Q: What does DFT (PBEsol) give for cubic YLu3Ni4Sb4 (P-43m)?
A: The average volume per atom is 20 Å^3/atom.

Task: estimate the DFT (r2SCAN) result for cubic Nb2CrMn (Fm-3m).
Answer: Poisson's ratio νH in the Hill approximation 0.331, longitudinal acoustic velocity (polycrystalline average) 6.350 km s⁻¹, polycrystalline shear wave velocity 3.194 km s⁻¹ and Debye characteristic temperature from elastic data 438.3 K

Q: What does r2SCAN+SOC give for tetragonal Ti4Ni4In2BiSb (I-4) (biaxially strained by -0.5% in the (001) plane)?
A: The total energy per atom referenced to zero strain is 0.694 meV/atom and the ⟨σ∥⟩ (tension positive) is -1.285 GPa.

Q: What does hybrid DFT (HSE06) give for ZnCd3STe3 (Cm)?
A: The ΔEf is -0.6 eV per atom.

Task: estimate the AM05 result for monoclinic Sr3Mg2CoO6 (C2).
Answer: magnetic moment per atom 0.2 μB/atom

Task: estimate the DFT (r2SCAN) result for Ga3AlN4 (R3m) (-1.6% uniaxial strain along [11-20]).
Answer: total energy per atom referenced to zero strain 2.814 meV/atom and uniaxial stress (tension positive) -5.101 GPa

Task: estimate the vdW-DF-cx result for monoclinic B3AlN3As (Pm).
Answer: calculated band gap 0.0 eV

In the lab, CdO (Fm-3m) shows a smallest direct gap of 2.22 eV (polycrystal, optical, degenerate n-type, annealed at 800 C, Burstein shifted, photocurrent spectroscopy).
Task: estimate the vdW-DF2 result for CdO (I4/m) (remark: doubtful: the gap is so narrow that the bands may be crossed or inverted).
Answer: calculated minimum direct band gap 0.102 eV

Q: What does DFT (PBEsol) give for tetragonal Na2MnSnS4 (I-4) (+3% biaxial (001) strain at constant perpendicular cell length) (remark: doubtful: it relaxed to a cell whose proportions differ from the given one's by over 8%)?
A: The largest normal-mode wavenumber at the simulation cell's Brillouin-zone center is 332.6 cm⁻¹, the largest atomic spin magnetic moment is 4.097 μ_B, the total energy per atom referenced to zero strain is 11.14 meV/atom and the ⟨σ∥⟩ (tension positive) is 2.237 GPa.

Q: What does TM give for tetragonal aluminium niobate (I41md) (+0.75% shear deformation between [001] and [100])?
A: The total energy per atom referenced to zero strain is 0.156 meV/atom and the σ_shear is 0.664 GPa.

Q: What does hybrid DFT (HSE06) give for Sc2O2Se (P-3m1)?
A: The ΔEf is -3.2 eV per atom.

Task: estimate the MACE-MPA-0 (machine-learned potential) result for orthorhombic Mo2WN6 (C222).
Answer: ΔEf -0.1 eV per atom

Task: estimate the hybrid DFT (HSE06) result for trigonal Mg2Zn4SeS4Te (P3).
Answer: ΔEf -1.1 eV per atom

Task: estimate the r2SCAN+D3(BJ) result for α-O (C2/m) (at 1.5 GPa).
Answer: lowest optical phonon frequency at Γ (imaginary shown as negative) 162.8 cm⁻¹

Q: What does PET-OMat-S (machine-learned potential) give for tetragonal ordered Mg0.75Cd0.125Zn0.125 (I4/mmm) (remark: without LO-TO splitting)?
A: The highest-frequency Γ mode without LO–TO splitting is 227 cm⁻¹.

Task: estimate the DFT (r2SCAN) result for K2NiF4-type C2S (+0.8% axial strain in the [110] direction).
Answer: mean lateral strain ε_lat -0.141 %

Task: estimate the DFT (LDA) result for hexagonal HfPtGa (P-6m2).
Answer: DOS within ~0.4 eV of EF 0.529 states/eV per atom

Task: estimate the rVV10 result for triclinic ordered CdSn0.5Ge0.5Br4 (P-1).
Answer: ΔEf -1.0 eV per atom

Task: estimate the MS0 result for cubic NbRuRhGa (F-43m).
Answer: DOS within ~0.2 eV of EF 1.105 states/eV per atom and average Fermi velocity 2.179 10⁵ m/s

Q: What does DFT (r2SCAN) give for rhombohedral MgCr2SnO6 (R3) (lattice parameters set to MnCr2SnO6 values)?
A: The lowest optical phonon frequency at Γ (imaginary shown as negative) is 198.3 cm⁻¹.

Q: What does hybrid DFT (HSE06) give for orthorhombic Hf2ZrTaSi2 (Fmm2)?
A: The DOS within ~0.2 eV of EF is 0.341 states/eV per atom.

Task: estimate the hybrid DFT (HSE06) result for Ge2STe (Cm) (+1% biaxial strain in the (100) plane).
Answer: calculated minimum direct band gap 1.085 eV, total energy per atom referenced to zero strain 1.198 meV/atom and ⟨σ∥⟩ (tension positive) 0.823 GPa

Task: estimate the hybrid DFT (HSE06) result for rhombohedral BaPdZn2 (R3m).
Answer: lowest optical phonon frequency at Γ (imaginary shown as negative) 46.26 cm⁻¹

Q: What does hybrid DFT (HSE06) give for tetragonal Si3GeSn2 (I-4m2) (+3% biaxial (001) strain at constant perpendicular cell length)?
A: The calculated band gap is 0.5 eV.